Calculated properties

hexagonal SrPdSb (space group #187) was studied in r²SCAN, where its formation energy per atom equals -1.02 eV/atom.
The (010) facet of monoclinic IrSbAs (space group #14) (9.5 Å thick layer) was studied in SevenNet-0 (machine-learned potential), where its surface energy equals 0.77 J/m².